formula, symmetry, system, theory, remark, result
borosilicate glass with four B to 15 Si (modelled as Si30B8O72), -, "reaction B-O + H2 → B-H + H-O of one molecule with one B-O bond, at one 1.37 Å bond picked as typical, with the attacked B bonded to 3 O, and the leaving O to 1 B and 1 Si at an angle of 118° to the bond", r2SCAN+rVV10, the glass is a bond-switching model, "calculated gap of the cell at Γ (before the molecule comes) 6.21 eV; calculated gap of the cell at Γ (with the molecule beside it, before it reacts) 6.14 eV"
pristine Cu(110), -, "ordered monolayer of the carboxylic acid C9H18O2 (R-COOH → RCOO* + ½ H2, R = octyl)", r2SCAN+rVV10 on rev-vdW-DF2 geometries, this kind of calculation missed its lab check, "packing density with the lowest energy per molecule (out of 3.72, 4.46 and 5.58) 4.46 molecules/nm²"
IrF6 adsorbate on the Si-terminated (011) surface of IrSi (axis setting b < a < c) precovered with 5.1 F atoms per nm², -, 1.57 nm² surface supercell, rev-vdW-DF2, an adsorbed state may be short-lived, shortest bond from adsorbate F to surface Si 1.74 Å; longest Ir-F bond length within the adsorbate 2.08 Å
"MgZnO2:Al (space group Pmc2₁) with Al substituting 12.5% of Mg, [Al_Mg] = 2.6×10²¹ cm⁻³", -, "ordered-alloy model without spin-orbit coupling, periodic arrangement of neutral dopant atoms, undoped bulk r2SCAN cell dimensions", LAK on r2SCAN geometries, the same calculation in HSE06 missed its lab check, optical effective mass along a (undoped host with as many electrons in rigid bands) 0.587 m_e; optical effective mass along b (undoped host with as many electrons in rigid bands) 0.606 m_e; optical effective mass along c (undoped host with as many electrons in rigid bands) 0.596 m_e
CuPd, Pm-3m, [111] tensile deformation with full transverse and shear relaxation, GGA-PBEsol, past the first instability in r2SCAN, true tensile stress (at 25% tensile strain) 18.2 GPa
Si–O bond cleavage by aqueous H2PO4⁻ in the low-k organosilicate cluster model Si(CH3)2(OH)-OSi(OH)3, -, "3 additional explicit water molecules, 1 M etchant, associative mechanism", LC-ωPBE-D3(BJ)/SMD//B3LYP-D4, this method missed its lab check; a lower path may exist, "Gibbs energy barrier at 25 °C (largest rise from the reactants or any minimum reached first) 101.2 kJ/mol; log10 of the Eyring rate per bond in s⁻¹ (25 °C, 1 mol/L of etchant) -4.9"
Na-segregated Mo(001)/TiN(001) coincidence interface, -, "solute coverage 1 atom per 0.79 nm², 8:9 coincidence cell, 45° rotation, TiN strained -0.7% and -0.7%", r²SCAN, "this method missed its lab check; an idealized interface, with no sites tried inside the TiN", Rice-Wang change in the work of separation per solute atom (negative if embrittling) (solute on the TiN fracture surface) -0.91 eV; change in the work of separation per area (solute on the TiN fracture surface) -0.18 J/m²
bare Ir(111), -, "C atom (in CH3; bonded to 3 H, and to 2 Ir of the surface; one of 2 alike) of reacted SiMe3(NHSiMe3) (split into C4H13NSi2 (on Ir) and 2 × CH3 (on Ir)), coverage 0.98 per nm²", RPBE ΔSCF on r2SCAN+rVV10 geometries, not checked against measurements; other products may be lower, "core-level C 1s binding-energy shift (relative to C bonded to 3 H and Si in gaseous SiMe3(NHSiMe3), after adding the adsorbate-free surface's work function) 0.30 eV"
bare (010) facet of the β polymorph of Ga2O3, -, "ordered monolayer of the amine C4H11N (R-NH2 → RNH2*, R = butyl), surface density 2.91 molecules per nm², 2 in each cell", r2SCAN+rVV10 on rev-vdW-DF2 geometries, this kind of calculation missed its lab check; such changes were mostly too negative; includes a rearrangement of the surface, "change in work function on coating (the step in the vacuum level, with no band bending) -1.71 eV"
low quartz (SiO2), -, "Li-C pair (Li_i–C_O), charge 0, spin 1/2, about C1 symmetry, nucleus: O with 2 Si at 1.60 Å, 2.79 Å from the atom with the most spin", HSE, -, isotropic ¹⁷O hyperfine coupling a -3.41 MHz; axial ¹⁷O hyperfine coupling b (A∥ = a + 2b) -3.14 MHz; quadrupole coupling eQVzz/h of ¹⁷O -5.71 MHz; field-gradient asymmetry η 0.24; net spin on the atom (in its Voronoi cell) 0.017 electrons; net s spin on the atom (in its PAW sphere) 0.001 electrons
Mo–ring bond cleavage in Mo(cyclo[CCHCHCHCH])(CO)2(NO)* on Mo(110) to give adsorbed Mo(CO)2(NO) and adsorbed cyclo[CCHCHCHCH], -, -, harmonic transition-state theory on optB88-vdW//rev-vdW-DF2, "the same calculation in rev-vdW-DF2 missed its lab check on barriers; the barrier may be far too high, as the path may not begin at the reactant's lowest pose", "log10 of the backward rate constant in s⁻¹ (300 °C, per site at unit coverages) 2.6"
Co(CO)3(NO) adsorbed on the clean m-ZrO2(-111) surface, -, "non-dissociative adsorption, θ = 0.75 nm⁻²", RPBE-D3//r2SCAN+rVV10, not checked against measurements, adsorption energy (negative if bound) -0.57 eV
reaction Ti(CH3CH(CH3)O)2* + H* → Ti(CH3CH(CH3)O)* + CH3CH(CH3)OH* on Si/Ti-terminated C54-TiSi2(131) (axes a < b < c), -, -, harmonic transition-state theory on RPBE//rev-vdW-DF2, no saddle was found on the path, "log10 of the forward rate constant in s⁻¹ (200 °C, per site at unit coverages) -8.5; log10 of the forward rate constant in s⁻¹ (300 °C, per site at unit coverages) -4.6; log10 of the forward rate constant in s⁻¹ (400 °C, per site at unit coverages) -1.8; log10 of the backward rate constant in s⁻¹ (300 °C, per site at unit coverages) 8.4"
interstitially incorporated Ni in amorphous Ta3N5, -, "defect charge 0, energetically preferred site of each cell, arithmetic mean over cells", r²SCAN, this method missed its lab check; a learned potential made the glass; charge or spin leaves the guest in some cells; an electronic state is unsure, distance from Ni to its nearest atom 1.94 Å
a-Ga-Zn-O (cation ratio Ga:Zn = 5:1), -, "Ga atom (bonded to 4 O at 1.83 to 1.90 Å), melt-quench model no. 4, without defects", r2SCAN with semicore states, such values missed their lab check; a learned potential made the glass, quadrupole coupling C_Q of ⁷¹Ga 29.0 MHz
Tb-substituted m-phase HfO2 (P21/c) with a Tb cation fraction of 18.8% and a compensating O-vacancy fraction of 4.69%, -, "fully relaxed Hf26Tb6O61 supercell, one special quasi-random structure", r2SCAN+rVV10, -, mean Bader charge of Tb 2.19 e; mean Bader charge of Hf 2.71 e; mean Bader charge of O -1.37 e
ordered Hf0.5Zr0.5O2, Pc, "Y-N pair (Y_Zr–N_O), polar orthorhombic phase, Hf and Zr in alternate (001) planes, charge +3, spin 1/2, on the O site with 1 Hf and 2 Zr at a mean 2.11 Å, about C1 symmetry, nucleus: O with 1 N at 1.33 Å, 2 Hf at 2.24 to 2.25 Å and 1 Zr at 2.69 Å, 1.33 Å from the atom with the most spin", HSE, -, isotropic ¹⁷O hyperfine coupling a -23.3 MHz; axial ¹⁷O hyperfine coupling b (A∥ = a + 2b) -39.4 MHz; quadrupole coupling eQVzz/h of ¹⁷O -11.6 MHz; field-gradient asymmetry η 0.55; net spin on the atom (in its Voronoi cell) 0.212 electrons; net s spin on the atom (in its PAW sphere) 0.004 electrons
m-HfO2, -, "Y-La pair (Y_Hf–La_Hf), charge -1, spin 1/2, about C1 symmetry, nucleus: Hf with 7 O at 2.03 to 2.30 Å, 4.0 Å from the atom with the most spin", HSE, this charge is never the stable one; the isotropic part lacks core polarization, isotropic ¹⁷⁷Hf hyperfine coupling a 7.58 MHz; axial ¹⁷⁷Hf hyperfine coupling b (A∥ = a + 2b) 3.33 MHz
the reaction CH3CHCH2* → CH2CHCH2* + H* on Al/Co-terminated CoAl(110) precovered with 6.6 AlCl per nm², -, 0.91 nm² cell, RPBE//rev-vdW-DF2, "the layer rearranges into a higher form than its reference, and a lower one may exist; the reactant is unbound in this method, so this means little", activation barrier from the adsorbed reactant 1.31 eV
SiH2Cl2 on TiN(111) covered by a full layer of F at the positions the next N atoms would take, -, "non-dissociative adsorption, θ = 1.08 nm⁻²", vdW-DF2, not checked against measurements; an idealized termination, adsorption energy (negative if bound) -0.32 eV
"Pca2₁ Hf0.5Zr0.5O2 with 3.12% Sr on cation sites, compensated by vacancies on 1.56% of O sites", -, "(001) film, +1% biaxial strain, Zr16Hf15SrO63 SQS cell, homogeneous polarization switching with polar and spacer layers interchanged", LDA, the same calculation in r2SCAN+rVV10 missed its lab check; real films switch at far lower fields, intrinsic coercive field from the path's steepest slope (forward) 19.2 MV/cm; intrinsic coercive field from the path's steepest slope (backward) 13.9 MV/cm
reaction Ru(chd)(CO)3* → Ru(chd)(CO)2* + CO* on Ru(10-15) precovered with 5.9 NH per nm², -, "1.69 nm² cell, chd: 1,3-cyclohexadiene", RPBE//rev-vdW-DF2, "the layer rearranges into a higher form than its reference, and a lower one may exist; an adsorbed state may be short-lived; the search may have missed a lower arrangement of the layer", activation barrier from the adsorbed reactant 0.21 eV
Fe_5/ML-MoTe2 (ML = monolayer), -, "lowest-energy geometry found, no chemical reaction with the support", r2SCAN+rVV10, this method missed its lab check, energy per atom relative to the bulk metal 2.18 eV; binding energy per atom against free atoms (positive if bound) 2.70 eV
B1 MgO, -, "vacancy-Li pair (V_Mg–Li_Mg), charge -1, spin 1, about C2v symmetry, nucleus: O with 5 Mg at 1.99 to 2.06 Å, 3.04 Å from the atom with the most spin, mean of 2 alike", r2SCAN on HSE06 geometries, in a test radical the isotropic part was over 25% off the all-electron value, isotropic ¹⁷O hyperfine coupling a -1.87 MHz; axial ¹⁷O hyperfine coupling b (A∥ = a + 2b) -2.68 MHz